DFT results

CrPt$_3$Te$_8$ (C2/m, #12) by r²SCAN+rVV10 => nearest-neighbour bond length d(Pt–Te) 2.68 Å, nearest-neighbour bond length d(Cr–Te) 2.70 Å
PbGaCl3 (C2/m) by r²SCAN+rVV10 => average QTAIM atomic volume of Pb 23.4 Å³, average QTAIM atomic volume of Ga 26.2 Å³, average QTAIM atomic volume of Cl 30.4 Å³
ZnCuPtMg (I-4m2, #119) by r2SCAN => Drude plasma frequency 7.33 eV, root-mean-square Fermi velocity 9.65 ×10⁵ m/s, λ × ρ$_0$ 9.54 ×10⁻¹⁶ Ω m², smallest intraband plasma frequency 6.71 eV, largest principal plasma frequency 8.45 eV, figure of merit ρλ along the optimal transport axis 7.90 ×10⁻¹⁶ Ω m²
ScBaCsBr$_6$ (P-31c, #163) by r²SCAN+rVV10 => average QTAIM atomic volume of Cs 40.0 Å³, average QTAIM atomic volume of Ba 29.3 Å³, average QTAIM atomic volume of Sc 10.4 Å³, average QTAIM atomic volume of Br 43.7 Å³
Ba2LaUO6 (R-3) by r²SCAN+U => E$_{hull}$ 0.0 meV/atom, density ρ 7.03 g/cc
TiMnCu4In2 (P4/mmm) by r2SCAN => partial DOS of Ti 3d states at E$_F$ per eV and Ti atom 1.57, partial DOS of Mn 3d states at E$_F$ per eV and Mn atom 0.34, partial DOS of Cu 3d states at E$_F$ per eV and Cu atom 0.084, partial DOS of In 5s states at E$_F$ per eV and In atom 0.018, partial DOS of In 5p states at E$_F$ per eV and In atom 0.21
Fe2ScOsO8 (Cmmm) by HSE06 => calculated direct band gap 1.42 eV
YPdCuGe2 (I-4m2) by r2SCAN => zz component of the Y electric-field-gradient tensor in its principal axis system 0.76 ×10²¹ V/m², Y quadrupolar asymmetry parameter η$_Q$ 0.00, zz component of the Pd electric-field-gradient tensor in its principal axis system -0.21 ×10²¹ V/m², Pd quadrupolar asymmetry parameter η$_Q$ 0.00, abs(C$_Q$) for Pd 3.37 MHz, highest-frequency Pd NQR line 1.01 MHz
Zr5Fe3 (P4/mmm) by r2SCAN => ε$_2$^inter(3 eV) 19, ε$_2$^inter(5 eV) 11
Na2BiInSe4 (P2/m) by r²SCAN+rVV10 => electron effective mass along [010] 0.21 m_e, electron effective mass along a 0.24 m_e, electron effective mass perpendicular to the ab plane 0.28 m_e
Pb$_4$B$_2$O$_{10}$S (P2$_1$/c, #14) by r2SCAN => electron effective mass at 4° from the normal to the ab plane 0.52 m_e, electron effective mass at 4° from the a axis 0.74 m_e, electron effective mass along [010] 2.1 m_e
NiTi$_6$Te$_2$ (P-62m, #189) by r2SCAN (remark: metallic, and in good metals electrons carry most of the heat) => bulk modulus divided by modulus of rigidity 1.87, v$_l$ 5.87 km s⁻¹, v$_t$ 3.28 km s⁻¹, mean sound speed 3.65 km s⁻¹, Debye temp. 420 K, theoretical minimum κ$_L$ 1.0 W/m-K